Simulation summary

With r²SCAN+U, we obtain for Rb3NiF7 (rubidium nickel fluoride) (P4/mbm) a basal-plane hole effective mass of 4.2 m_e and a hole effective mass along the c axis of 10 m_e.
Calculations on YSc5In2 (Pbam) with DFT (r2SCAN) yield a formation energy of -0.3 eV atom⁻¹.